Computed values

## amorphous InGaZnO4 of low density (5.53 g/cm³), O vacancy holding one H (charge 0; as H on metal; the missing O was bonded to 3 In and 1 Ga; nearest metals Ga at 1.9 Å, In at 2.3 Å, In at 2.5 Å, In at 2.8 Å and In at 2.9 Å)
HSE results
remark: not checked against measurements; a learned potential made the glass
Eq − ½(E_(q−1) + E_(q+1)) (> 0: charge state q never stable): 1.13 eV

## a-InZnO (In:Zn = 1:3), O vacancy (charge +1; the missing O was bonded to 1 In and 3 Zn; nearest metals Zn at 1.6 Å, In at 2.1 Å, Zn at 2.1 Å, Zn at 2.5 Å and Zn at 3.1 Å)
HSE results
remark: not checked against measurements; a learned potential made the glass; it may ionize in a larger cell
Eq − ½(E_(q−1) + E_(q+1)) (> 0: charge state q never stable): 0.09 eV

## amorphous phase of In-Ga-Zn-O with 2:1:2 cation stoichiometry, O vacancy holding one H (charge 0; as H on metal; the missing O was bonded to 2 In and 1 Zn; nearest metals Zn at 1.8 Å, In at 2.1 Å, In at 2.4 Å, Zn at 2.9 Å and Ga at 3.6 Å)
HSE results
remark: not checked against measurements; a learned potential made the glass
Eq − ½(E_(q−1) + E_(q+1)) (> 0: charge state q never stable): 1.12 eV

## amorphous phase of In-Ga-Zn-O with 1:1:2 cation stoichiometry, O vacancy (charge +1; the missing O was bonded to 1 In, 1 Ga and 2 Zn; nearest metals Ga at 1.9 Å, Zn at 1.9 Å, In at 2.1 Å, Zn at 2.4 Å and In at 3.3 Å)
HSE results
remark: not checked against measurements; a learned potential made the glass; it may ionize in a larger cell
Eq − ½(E_(q−1) + E_(q+1)) (> 0: charge state q never stable): 0.56 eV